Relaxed structures from a DFT study of these cases:
- an N vacancy with added 2 H near the interface of Si3N4 on the polar faces of Al0.25Ga0.75N
- an N vacancy near the interface of Si3N4 on the polar faces of Al0.25Ga0.75N

They can include metastable forms and reference structures, such as a clean host or a free molecule. Learned potentials proposed many of the starting structures, and made any amorphous part.

A periodic cell (Al20Ga55H23N145Si50, charge +1), relaxed in r2SCAN:
293
Lattice="11.4786 0 0 -0.4415 11.4701 0 -0.3003 -0.2072 23.7841" pbc="T T T"
H 7.291 10.293 0.024
N 10.196 1.19 0.474
N 0.039 6.625 0.543
N 9.171 4.399 0.681
N 6.987 1.964 0.777
N 3.826 2.706 0.836
N 0.747 3.513 0.84
N 6.085 5.016 0.769
N 2.124 8.888 0.848
N 10.563 9.669 0.825
N 4.299 11.071 0.782
N 1.633 0.403 0.946
N 3.096 5.797 0.943
N 8.301 7.359 0.922
N 5.241 8.034 0.91
N 7.471 10.409 1.01
Ga 8.739 2.484 1.236
Ga 10.138 7.848 1.335
Al 9.252 10.954 1.319
Ga 6.536 0.262 1.422
Ga 3.355 0.883 1.441
Al 0.405 1.668 1.354
Ga 5.685 3.173 1.391
Ga 10.951 4.865 1.4
Ga 7.831 5.56 1.446
Al 4.757 6.262 1.448
Ga 1.788 7.04 1.381
Al 0.838 10.176 1.421
Ga 2.576 4.09 1.459
Ga 6.984 8.62 1.546
Ga 3.9 9.32 1.501
N 8.793 2.49 3.242
N 9.231 10.915 3.24
N 0.362 1.741 3.271
N 5.659 3.297 3.347
N 10.97 4.835 3.311
N 10.101 7.826 3.294
N 0.86 10.06 3.335
N 6.53 0.182 3.372
N 3.49 0.935 3.387
N 2.577 4.045 3.406
N 7.823 5.526 3.368
N 4.819 6.318 3.37
N 1.732 7.1 3.38
N 3.898 9.304 3.428
N 6.949 8.595 3.453
Ga 1.683 0.428 3.924
Ga 10.103 1.221 3.936
Ga 6.998 1.992 3.917
Ga 9.21 4.261 3.93
Al 3.038 5.817 3.927
Ga 10.548 9.625 3.944
Ga 3.899 2.736 3.982
Ga 0.807 3.504 3.964
Al 6.076 5.035 3.954
Ga -0.036 6.599 3.999
Ga 8.333 7.324 3.971
Al 5.22 8.063 4.019
Al 2.139 8.841 4.007
Ga 7.459 10.412 3.974
Ga 4.345 11.126 4.036
N 6.081 5.011 5.834
N 1.694 0.436 5.901
N 10.109 1.199 5.89
N 6.992 1.929 5.889
N 3.888 2.725 5.926
N 0.782 3.527 5.922
N 9.271 4.262 5.875
N 2.992 5.833 5.857
N 8.333 7.322 5.908
N 5.205 8.113 5.906
N 2.173 8.835 5.915
N 10.538 9.613 5.905
N 7.432 10.422 5.934
N -0.038 6.551 5.957
N 4.372 11.107 5.992
Ga 7.866 5.501 6.425
Al 6.554 0.185 6.523
Ga 8.767 2.466 6.488
Ga 5.666 3.223 6.508
Ga 2.575 4.037 6.52
Al 10.991 4.788 6.511
Ga 4.772 6.303 6.508
Al 1.715 7.083 6.505
Ga 6.998 8.605 6.521
Al 3.905 9.343 6.537
Ga 9.223 10.893 6.544
Ga 3.455 0.94 6.562
Ga 0.392 1.721 6.556
Ga 10.085 7.842 6.566
Ga 0.834 10.123 6.561
N 7.799 5.413 8.329
N 6.55 0.183 8.428
N 8.766 2.449 8.432
N 11.006 4.789 8.412
N 1.713 7.091 8.403
N 3.95 9.303 8.439
N 3.43 0.975 8.535
N 0.435 1.694 8.537
N 5.617 3.225 8.468
N 2.622 4.002 8.49
N 4.829 6.301 8.473
N 10.036 7.875 8.538
N 6.991 8.578 8.489
N 0.852 10.173 8.543
N 9.236 10.9 8.499
Ga 9.223 4.249 8.955
Al 6.074 4.97 8.986
Ga 10.108 1.22 9.104
Ga 6.987 1.968 9.074
Al 3.894 2.735 9.094
Ga 0.852 3.518 9.123
Ga 3.021 5.814 9.092
Ga -0.061 6.613 9.052
Ga 8.257 7.186 9.079
Al 5.262 8.065 9.051
Ga 2.171 8.85 9.124
Ga 7.455 10.397 9.074
Ga 4.33 11.117 9.062
Al 1.727 0.443 9.177
Ga 10.561 9.675 9.212
N 9.222 4.305 10.898
N 6.1 4.949 10.893
N 5.367 8.084 10.948
N 10.095 1.347 11.05
N 3.903 2.77 11.009
N -0.09 6.741 10.979
N 7.471 10.465 11.037
N 4.296 11.049 11.021
N 1.736 0.502 11.124
N 7.048 1.977 11.053
N 0.828 3.547 11.13
Ga 7.886 5.71 11.107
N 2.98 5.882 11.053
N 2.24 8.823 11.097
N 10.655 9.882 11.239
Ga 7.359 8.543 11.424
Al 8.784 2.598 11.548
Ga 10.966 4.927 11.478
Ga 4.838 6.276 11.517
Ga 6.501 0.162 11.596
Ga 5.681 3.218 11.612
Ga 9.969 8.117 11.65
Al 4.016 9.247 11.589
Ga 3.527 0.981 11.664
Al 0.373 1.755 11.653
Al 1.651 7.112 11.674
Ga 9.169 11.086 11.739
Ga 2.612 4.091 11.774
Ga 1.014 10.159 11.882
H 0.229 1.572 13.23
H 3.957 1.191 13.335
N 6.118 -0.032 13.432
N 8.898 2.999 13.358
N 10.761 5.256 13.418
N 8.088 5.881 13.397
N 5.148 6.051 13.449
N 6.966 8.261 13.452
H 7.091 5.678 13.568
N 1.414 7.161 13.559
N 10.054 7.876 13.555
N 4.061 8.666 13.566
N 5.562 3.147 13.695
N 2.955 4.314 13.656
H 6.914 9.244 13.705
N 9.001 0.068 13.833
H -0.068 4.561 13.843
N 1.595 9.858 13.836
Si 9.165 4.596 13.874
H 6.537 3.326 13.952
Si 8.492 7.515 14.046
H 4.282 9.599 13.961
Si -0.176 6.859 14.137
Si 5.406 7.578 14.084
Si 4.558 4.619 14.212
H 0.421 2.695 14.267
Si 2.372 8.365 14.336
Si 5.444 1.311 14.357
H 9.314 11.061 14.378
Si 8.796 1.794 14.569
Si 6.948 11.318 14.556
N 0.526 3.447 14.966
N 7.198 1.475 15.137
Si 2.159 3.923 15.113
Si 0.879 10.63 15.114
N 1.49 0.837 15.369
N 9.182 4.388 15.548
N 10.649 10.669 15.535
N 3.354 2.743 15.69
N 8.461 7.898 15.73
N 4.608 0.439 15.758
N 10.068 1.887 15.758
N 5.678 7.675 15.768
N 6.582 10.191 15.772
N 4.712 4.832 15.939
N -0.38 6.801 15.879
Si 10.595 3.504 16.005
N 2.798 8.06 16.017
Si -0.137 0.837 16.134
Si 2.989 1.187 16.146
H 9.03 5.169 16.174
N 1.947 5.265 16.252
Si 7.023 8.613 16.334
Si 4.527 3.337 16.835
Si 9.82 7.607 16.774
Si 4.353 7.938 16.779
N 1.272 10.049 16.754
Si 5.236 10.874 16.782
H 6.393 2.049 16.901
Si 0.498 5.759 17.021
Si 3.444 5.393 17.059
Si -0.381 10.229 17.16
N 4.232 9.581 17.401
N 11.045 4.229 17.455
Si 2.487 9.183 17.465
N 5.674 2.348 17.568
H 6.804 6.062 17.692
N 2.57 1.365 17.789
N 10.3 8.937 17.803
N -0.173 0.344 17.857
N 9.387 6.451 17.943
N 6.835 0.12 18.024
N 3.486 4.002 18.047
N 4.056 6.698 17.957
N 7.072 8.776 18.026
H 2.019 0.628 18.202
N 0.596 6.754 18.449
H 8.713 2.152 18.533
Si 7.917 6.004 18.654
Si 2.66 2.738 18.8
Si 7.358 10.373 18.751
Si 10.044 3.893 18.908
Si 5.898 1.282 19.009
N 9.623 2.217 18.983
N 8.341 4.438 19.19
Si 10.558 6.517 19.236
N 2.092 8.856 19.193
Si 10.344 0.699 19.287
N 8.966 10.681 19.364
Si 10.1 9.307 19.513
Si 6.49 8.131 19.596
Si 4.267 6.278 19.689
N 4.967 -0.061 19.81
N 1.286 3.033 19.822
Si 1.596 7.273 19.806
N 10.919 4.979 19.929
N 3.806 2.303 19.977
N 5.415 4.906 20.019
N 2.555 5.863 20.129
N 7.49 6.867 20.109
N 4.88 7.927 20.132
N 6.393 2.482 20.222
N 9.889 7.777 20.175
N 6.628 9.762 20.183
Si 7.102 4.05 20.296
N 2.131 0.324 20.361
Si 1.706 10.07 20.444
Si 1.113 4.655 20.476
N -0.039 9.896 20.464
Si 4.887 3.372 20.615
Si 3.764 0.743 20.655
Si 4.767 9.744 20.667
Si 1.116 1.6 20.911
N 10.976 0.94 20.997
H -0.397 10.714 20.977
Si 8.688 7.377 21.335
N 0.696 7.37 21.419
H 0.155 8.234 21.382
N 3.125 9.881 21.534
Si 7.248 10.102 21.784
N 8.355 0.289 22.017
N 7.342 4.322 22.034
N 0.765 4.829 22.186
N 9.541 6.031 22.219
N 8.197 8.753 22.179
N 4.062 0.941 22.333
N 4.501 3.646 22.27
N 5.517 10.15 22.267
H 7.554 0.834 22.362
Si 9.798 1.256 22.383
N 1.66 2.296 22.395
N 10.102 3.035 22.38
H 5.465 6.138 22.398
Si -0.168 6.242 22.511
Si 8.952 4.403 22.692
Si 5.758 4.748 22.802
Si 4.038 10.828 22.82
Si 3.414 2.411 22.902
Si 0.363 3.348 22.902
H 1.898 8.662 23.61
H 10.216 9.443 23.584
H 7.942 7.307 23.695
H 4.97 7.889 23.674

A periodic cell (Al20Ga55H23N145Si50, charge +1), relaxed in r2SCAN:
293
Lattice="11.4786 0 0 -0.4415 11.4701 0 -0.3003 -0.2072 23.7841" pbc="T T T"
H 7.284 10.299 0.023
N 10.193 1.188 0.474
N 0.037 6.623 0.545
N 9.17 4.399 0.681
N 6.985 1.965 0.778
N 3.824 2.704 0.836
N 0.745 3.512 0.841
N 6.083 5.016 0.77
N 10.558 9.669 0.827
N 4.298 11.069 0.78
N 1.629 0.403 0.948
N 3.092 5.797 0.945
N 8.298 7.359 0.922
N 5.237 8.033 0.912
N 2.119 8.888 0.851
N 7.467 10.409 1.01
Ga 8.735 2.484 1.239
Ga 10.134 7.848 1.338
Al 9.247 10.954 1.322
Ga 6.534 0.263 1.425
Ga 3.352 0.882 1.441
Al 0.401 1.668 1.357
Ga 5.683 3.173 1.394
Ga 10.948 4.864 1.404
Ga 7.829 5.56 1.447
Ga 1.784 7.039 1.386
Al 0.833 10.176 1.424
Ga 2.574 4.089 1.46
Al 4.753 6.261 1.451
Ga 6.98 8.62 1.546
Ga 3.895 9.319 1.502
N 8.787 2.495 3.245
N 9.225 10.917 3.243
N 0.355 1.743 3.274
N 5.654 3.3 3.35
N 10.963 4.838 3.315
N 10.094 7.828 3.297
N 0.852 10.061 3.338
N 6.524 0.186 3.373
N 3.484 0.937 3.387
N 2.57 4.046 3.408
N 7.817 5.529 3.369
N 4.812 6.319 3.372
N 1.724 7.101 3.384
N 3.891 9.306 3.429
N 6.942 8.597 3.454
Ga 1.677 0.43 3.925
Ga 10.095 1.224 3.941
Ga 6.992 1.995 3.922
Ga 9.202 4.266 3.939
Al 3.031 5.819 3.931
Ga 10.541 9.626 3.95
Ga 3.894 2.738 3.984
Ga 0.799 3.507 3.968
Al 6.071 5.038 3.96
Ga -0.045 6.602 4.007
Ga 8.326 7.327 3.975
Al 5.212 8.065 4.02
Al 2.131 8.843 4.009
Ga 7.452 10.414 3.976
Ga 4.339 11.128 4.037
N 6.077 5.017 5.84
N 1.686 0.44 5.902
N 10.099 1.206 5.895
N 6.984 1.935 5.893
N 3.881 2.73 5.928
N 0.77 3.533 5.926
N 9.258 4.272 5.885
N 2.981 5.837 5.86
N 8.323 7.329 5.912
N 5.194 8.115 5.905
N 2.162 8.839 5.916
N 10.527 9.615 5.913
N 7.423 10.427 5.935
N -0.052 6.558 5.966
N 4.365 11.111 5.992
Ga 7.857 5.514 6.446
Al 6.546 0.191 6.525
Ga 8.757 2.476 6.496
Ga 5.659 3.231 6.515
Ga 2.565 4.039 6.521
Al 10.979 4.794 6.522
Ga 4.763 6.305 6.512
Al 1.703 7.087 6.508
Ga 6.984 8.61 6.522
Al 3.895 9.348 6.535
Ga 9.213 10.899 6.547
Ga 3.449 0.945 6.562
Ga 0.384 1.726 6.557
Ga 10.069 7.846 6.583
Ga 0.825 10.127 6.563
N 6.542 0.191 8.431
N 8.757 2.468 8.44
N 10.992 4.798 8.424
N 7.788 5.44 8.354
N 1.697 7.097 8.407
N 3.934 9.311 8.435
N 3.423 0.98 8.533
N 0.426 1.698 8.537
N 5.612 3.235 8.473
N 2.61 4.002 8.489
N 4.816 6.303 8.475
N 6.966 8.587 8.482
N 0.841 10.178 8.547
N 9.224 10.908 8.503
N 10.01 7.878 8.563
Ga 9.2 4.274 8.98
Al 6.069 4.98 9.011
Al 5.239 8.069 9.049
Ga 10.096 1.232 9.101
Ga 6.979 1.976 9.079
Al 3.888 2.741 9.095
Ga 0.84 3.522 9.126
Ga 3.008 5.814 9.089
Ga -0.075 6.62 9.061
Ga 8.21 7.193 9.123
Ga 2.162 8.854 9.124
Ga 7.441 10.396 9.071
Ga 4.321 11.122 9.062
Al 1.721 0.452 9.175
Ga 10.552 9.685 9.212
N 9.199 4.339 10.911
N 6.073 4.946 10.905
N 5.331 8.081 10.939
N 10.084 1.353 11.045
N 3.896 2.771 11.007
N 2.954 5.873 11.043
N -0.093 6.75 10.998
N 7.471 10.419 11.036
N 4.294 11.052 11.02
N 1.737 0.51 11.122
N 7.046 1.971 11.058
N 0.813 3.545 11.131
N 2.234 8.827 11.099
Ga 7.829 5.703 11.303
N 10.66 9.895 11.261
Ga 7.348 8.476 11.397
Al 8.78 2.614 11.548
Ga 10.958 4.929 11.483
Ga 4.807 6.275 11.52
Ga 6.505 0.147 11.591
Ga 5.673 3.216 11.621
Ga 9.969 8.117 11.607
Al 4.012 9.253 11.591
Ga 3.529 0.988 11.665
Al 0.364 1.754 11.653
Al 1.656 7.113 11.671
Ga 9.156 11.091 11.724
Ga 2.602 4.085 11.774
Ga 1.025 10.173 11.868
H 0.225 1.552 13.23
H 3.958 1.193 13.333
N 8.19 5.912 13.308
N 6.125 -0.023 13.43
N 8.925 3.017 13.351
N 10.819 5.26 13.432
N 5.049 6.078 13.436
N 6.974 8.257 13.421
N 1.464 7.156 13.569
N 10.132 7.929 13.633
N 4.084 8.694 13.568
N 5.563 3.154 13.694
N 2.949 4.284 13.655
H 6.935 9.244 13.659
N 9.002 0.079 13.817
H -0.012 4.558 13.848
N 1.594 9.844 13.836
H 6.534 3.367 13.941
Si 9.158 4.638 13.852
Si 8.449 7.43 14.017
H 10.329 8.853 14.03
H 4.316 9.627 13.956
Si 5.42 7.566 14.066
Si 4.557 4.631 14.2
Si -0.081 6.788 14.177
H 0.425 2.683 14.267
Si 2.417 8.373 14.335
Si 5.455 1.325 14.355
H 9.318 11.095 14.368
Si 8.797 1.817 14.555
Si 6.955 11.325 14.551
N 0.534 3.427 14.973
N 7.205 1.483 15.133
Si 2.168 3.901 15.115
Si 0.915 10.63 15.122
N 1.501 0.833 15.374
N 9.194 4.397 15.529
N 10.672 10.641 15.515
N 3.367 2.733 15.696
N 8.482 7.892 15.698
N 4.62 0.434 15.758
N 10.069 1.878 15.751
N 5.698 7.671 15.754
N 6.602 10.192 15.766
N 4.712 4.83 15.932
N -0.356 6.785 15.895
Si 10.593 3.499 15.993
N 2.817 8.055 16.017
Si -0.135 0.826 16.121
Si 3.004 1.18 16.154
H 9.013 5.151 16.177
N 1.95 5.25 16.253
Si 7.039 8.61 16.318
Si 4.539 3.338 16.833
Si 9.823 7.588 16.771
Si 4.376 7.93 16.771
N 1.292 10.044 16.759
Si 5.251 10.869 16.778
H 6.403 2.048 16.9
Si 0.509 5.732 17.041
Si 3.451 5.389 17.052
Si -0.365 10.214 17.155
N 4.252 9.573 17.399
N 11.043 4.213 17.454
Si 2.509 9.172 17.468
N 5.685 2.346 17.569
H 6.809 6.052 17.686
N -0.175 0.329 17.84
N 2.575 1.36 17.793
N 10.307 8.924 17.792
N 9.39 6.439 17.94
N 6.846 0.116 18.021
N 3.495 4 18.046
N 4.067 6.693 17.953
N 7.088 8.768 18.014
H 2.03 0.621 18.21
H 8.728 2.135 18.501
N 0.602 6.741 18.458
Si 7.918 5.992 18.651
Si 7.366 10.365 18.744
Si 2.669 2.737 18.799
Si 10.045 3.879 18.908
Si 5.907 1.277 19.007
N 9.625 2.203 18.977
N 8.345 4.428 19.189
Si 10.56 6.504 19.238
N 2.102 8.846 19.192
Si 10.349 0.688 19.28
N 8.975 10.669 19.357
Si 10.107 9.296 19.505
Si 6.497 8.125 19.587
Si 4.274 6.272 19.686
N 4.972 -0.065 19.806
N 1.292 3.028 19.82
Si 1.603 7.266 19.812
N 10.92 4.966 19.929
N 3.81 2.3 19.978
N 5.421 4.9 20.018
N 2.563 5.857 20.131
N 7.495 6.86 20.103
N 4.888 7.922 20.126
N 6.397 2.475 20.224
N 9.893 7.769 20.171
N 6.635 9.755 20.175
Si 7.106 4.042 20.297
N 2.136 0.319 20.36
Si 1.714 10.065 20.44
Si 1.117 4.648 20.477
N -0.032 9.89 20.45
Si 4.891 3.367 20.616
Si 3.77 0.739 20.653
Si 4.774 9.739 20.662
Si 1.12 1.595 20.909
N 10.98 0.934 20.991
H -0.392 10.706 20.965
Si 8.692 7.371 21.332
N 0.699 7.365 21.421
H 0.158 8.23 21.382
N 3.131 9.876 21.53
Si 7.253 10.095 21.779
N 8.359 0.283 22.011
N 7.344 4.318 22.034
N 0.766 4.824 22.186
N 9.544 6.026 22.217
N 8.201 8.747 22.174
H 7.557 0.828 22.35
N 4.066 0.937 22.331
N 4.503 3.642 22.27
N 5.523 10.146 22.262
Si 9.8 1.251 22.381
N 1.661 2.292 22.394
N 10.103 3.03 22.378
H 5.468 6.135 22.396
Si -0.166 6.238 22.514
Si 8.953 4.398 22.693
Si 5.759 4.745 22.803
Si 4.042 10.824 22.818
Si 3.416 2.407 22.902
Si 0.364 3.343 22.903
H 1.891 8.661 23.613
H 10.21 9.442 23.587
H 7.941 7.307 23.695
H 4.965 7.887 23.675

A periodic cell (Al20Ga55H23N145Si50, charge +1), relaxed in r2SCAN:
293
Lattice="11.4786 0 0 -0.4415 11.4701 0 -0.3003 -0.2072 23.7841" pbc="T T T"
H 7.299 10.303 0.025
N 10.213 1.204 0.476
N 0.062 6.635 0.539
N 9.189 4.411 0.683
N 7.011 1.981 0.799
N 3.853 2.718 0.841
N 0.767 3.527 0.839
N 6.114 5.027 0.776
N 2.159 8.902 0.834
N 10.586 9.687 0.822
N 4.327 11.081 0.785
N 1.661 0.425 0.94
N 8.329 7.373 0.929
N 5.275 8.042 0.924
N 3.134 5.806 0.952
N 7.489 10.42 1.01
Ga 8.761 2.504 1.254
Ga 10.164 7.862 1.335
Al 9.268 10.973 1.314
Ga 6.562 0.275 1.434
Ga 3.384 0.897 1.44
Al 0.425 1.682 1.351
Ga 5.711 3.192 1.411
Ga 10.966 4.873 1.4
Ga 1.821 7.052 1.361
Al 0.871 10.193 1.4
Ga 2.599 4.1 1.457
Ga 7.857 5.576 1.457
Al 4.795 6.271 1.464
Ga 3.934 9.33 1.506
Ga 7.015 8.633 1.56
N 9.245 10.947 3.233
N 0.381 1.756 3.269
N 8.815 2.527 3.268
N 10.984 4.843 3.312
N 10.137 7.849 3.3
N 0.903 10.083 3.309
N 6.563 0.202 3.387
N 3.525 0.958 3.386
N 5.694 3.329 3.374
N 2.601 4.058 3.405
N 7.856 5.557 3.383
N 4.864 6.331 3.391
N 1.776 7.116 3.36
N 3.939 9.318 3.434
N 6.986 8.611 3.47
Ga 1.715 0.453 3.909
Ga 10.12 1.249 3.945
Ga 7.025 2.012 3.941
Al 3.079 5.829 3.917
Ga 10.584 9.673 3.899
Ga 3.931 2.759 3.988
Ga 0.829 3.519 3.961
Ga 9.221 4.298 3.974
Al 6.128 5.062 4.002
Ga 0.013 6.602 3.964
Ga 8.367 7.346 3.995
Al 5.26 8.078 4.042
Al 2.173 8.86 3.987
Ga 7.484 10.425 3.996
Ga 4.376 11.146 4.039
N 3.045 5.838 5.844
N 10.586 9.696 5.842
N 1.729 0.478 5.883
N 10.116 1.237 5.904
N 7.016 1.949 5.917
N 3.928 2.758 5.931
N 0.799 3.545 5.92
N 9.266 4.321 5.936
N 6.167 5.053 5.899
N 0.033 6.542 5.91
N 8.408 7.372 5.947
N 5.253 8.127 5.935
N 2.203 8.857 5.891
N 7.452 10.428 5.964
N 4.402 11.131 5.992
Ga 10.215 7.898 6.42
Al 6.58 0.201 6.546
Ga 8.781 2.511 6.523
Ga 5.702 3.257 6.537
Ga 2.595 4.051 6.515
Al 11.008 4.804 6.515
Ga 4.81 6.312 6.531
Al 1.776 7.094 6.471
Al 3.933 9.367 6.522
Ga 0.88 10.166 6.528
Ga 9.242 10.92 6.54
Ga 3.488 0.971 6.556
Ga 0.41 1.74 6.551
Ga 7.918 5.606 6.585
Ga 7.047 8.607 6.596
N 10.478 8.035 8.322
N 11 4.795 8.419
N 1.812 7.094 8.362
N 3.942 9.334 8.411
N 6.567 0.189 8.457
N 3.454 1.006 8.52
N 0.427 1.701 8.53
N 8.763 2.518 8.473
N 5.64 3.259 8.497
N 2.618 3.997 8.483
N 7.821 5.586 8.55
N 4.843 6.295 8.494
N 0.924 10.243 8.506
N 9.231 10.913 8.503
N 6.97 8.566 8.579
H 9.549 7.791 8.653
Ga 9.2 4.331 9.05
Ga 0.081 6.569 8.99
Al 5.192 8.074 9.045
Ga 10.091 1.248 9.104
Ga 6.988 1.98 9.098
Al 3.904 2.748 9.101
Ga 0.848 3.511 9.127
Al 6.085 4.996 9.078
Ga 3.048 5.794 9.089
Ga 2.178 8.868 9.098
Ga 7.454 10.373 9.109
Ga 4.325 11.131 9.065
Al 1.757 0.485 9.166
Ga 10.656 9.799 9.177
Ga 8.005 7.243 9.7
N 0.01 6.62 10.915
N 5.059 8.065 10.93
N 3.846 2.73 11.003
N 9.126 4.359 10.979
N 5.983 4.892 10.972
N 2.916 5.816 11.037
N 4.241 11.039 11.012
N 1.675 0.465 11.097
N 10.034 1.299 11.052
N 7.017 1.938 11.076
N 0.774 3.489 11.131
N 2.134 8.813 11.076
N 7.418 10.317 11.076
Ga 10.039 7.899 11.233
N 10.578 9.794 11.223
Ga 10.932 4.872 11.492
Ga 6.45 0.121 11.598
Al 8.749 2.585 11.572
Ga 7.654 5.6 11.588
Ga 4.707 6.236 11.569
Ga 6.819 8.511 11.557
Al 3.856 9.283 11.623
Ga 3.453 0.956 11.718
Al 0.323 1.701 11.653
Ga 5.603 3.142 11.652
Al 1.659 7.073 11.662
Ga 9.106 11.023 11.743
Ga 2.564 4.038 11.781
Ga 0.936 10.138 11.865
H 0.195 1.499 13.231
H 3.734 1.112 13.302
N 6.069 -0.014 13.429
N 8.913 2.957 13.377
N 10.768 5.227 13.425
N 9.959 7.835 13.388
N 6.932 8.277 13.434
N 8.09 5.807 13.452
N 4.989 6.098 13.462
N 1.385 7.157 13.542
N 4.026 8.697 13.572
H 10.175 8.803 13.643
N 5.538 3.119 13.733
N 2.926 4.272 13.653
N 8.998 0.006 13.801
N 1.54 9.824 13.822
H 6.515 3.357 13.941
H -0.041 4.554 13.857
Si 9.134 4.571 13.906
Si 8.313 7.415 14.001
H 4.244 9.629 13.969
Si -0.185 6.796 14.102
Si 5.435 7.609 14.057
Si 4.527 4.64 14.216
H 0.412 2.663 14.269
Si 2.366 8.352 14.334
Si 5.557 1.325 14.444
H 9.303 11.012 14.368
Si 6.934 11.195 14.491
Si 8.805 1.733 14.562
N 0.515 3.414 14.967
N 7.228 1.392 15.134
Si 2.147 3.895 15.115
Si 0.891 10.62 15.117
N 1.498 0.821 15.377
N 10.656 10.639 15.518
N 9.182 4.345 15.574
N 3.342 2.74 15.71
N 8.463 7.897 15.674
N 4.628 0.457 15.774
N 10.069 1.845 15.757
N -0.407 6.81 15.836
N 5.677 7.658 15.758
N 6.57 10.182 15.787
N 4.689 4.833 15.943
Si 10.589 3.468 16.01
N 2.788 8.046 16.014
Si -0.131 0.811 16.131
Si 2.998 1.182 16.154
H 9.021 5.127 16.196
N 1.929 5.258 16.235
Si 7.017 8.604 16.3
Si 9.789 7.597 16.745
Si 4.518 3.344 16.842
Si 4.355 7.927 16.759
N 1.275 10.034 16.752
Si 5.249 10.869 16.787
H 6.407 2.071 16.924
Si 0.483 5.756 16.998
Si 3.422 5.393 17.053
Si -0.378 10.204 17.153
N 11.049 4.219 17.448
N 4.231 9.574 17.387
Si 2.494 9.17 17.463
N 5.676 2.364 17.579
H 6.797 6.048 17.688
N -0.169 0.32 17.848
N 2.576 1.353 17.799
N 10.281 8.922 17.784
N 9.381 6.439 17.921
N 6.84 0.123 18.029
N 4.04 6.699 17.951
N 7.082 8.767 18.006
N 3.47 4.006 18.052
H 2.038 0.61 18.218
N 0.591 6.758 18.422
H 8.727 2.142 18.526
Si 7.914 5.992 18.645
Si 7.363 10.365 18.738
Si 2.659 2.733 18.803
Si 10.051 3.887 18.904
Si 5.903 1.281 19.014
N 9.637 2.209 18.975
N 8.347 4.431 19.188
Si 10.555 6.514 19.213
N 2.096 8.851 19.19
Si 10.353 0.689 19.282
N 8.97 10.675 19.359
Si 10.099 9.299 19.498
Si 6.495 8.125 19.578
Si 4.265 6.277 19.677
N 4.971 -0.061 19.811
N 1.283 3.028 19.824
Si 1.593 7.269 19.79
N 10.924 4.982 19.918
N 3.805 2.306 19.985
N 5.417 4.906 20.014
N 2.55 5.86 20.118
N 7.494 6.861 20.099
N 4.886 7.924 20.121
N 6.396 2.481 20.228
N 9.89 7.77 20.159
N 6.635 9.755 20.173
Si 7.108 4.048 20.297
N 2.136 0.32 20.37
N -0.037 9.893 20.444
Si 1.712 10.065 20.443
Si 1.116 4.655 20.468
Si 4.891 3.375 20.616
Si 3.77 0.743 20.66
Si 4.776 9.739 20.662
Si 1.123 1.598 20.916
N 10.983 0.936 20.997
H -0.397 10.707 20.96
Si 8.693 7.373 21.325
N 0.698 7.372 21.405
H 0.154 8.235 21.367
N 3.135 9.88 21.534
Si 7.26 10.097 21.775
N 8.367 0.285 22.02
N 7.354 4.323 22.034
N 0.773 4.834 22.179
N 9.551 6.034 22.217
N 8.208 8.749 22.172
N 4.075 0.943 22.336
N 4.516 3.651 22.274
N 5.53 10.147 22.261
H 7.565 0.828 22.363
Si 9.808 1.259 22.381
N 1.674 2.301 22.397
N 10.114 3.039 22.38
H 5.48 6.141 22.401
Si -0.159 6.247 22.503
Si 8.964 4.406 22.691
Si 5.774 4.752 22.807
Si 4.056 10.83 22.82
Si 3.432 2.416 22.905
Si 0.377 3.355 22.901
H 1.947 8.68 23.598
H 10.23 9.456 23.582
H 7.966 7.322 23.702
H 5.008 7.893 23.687
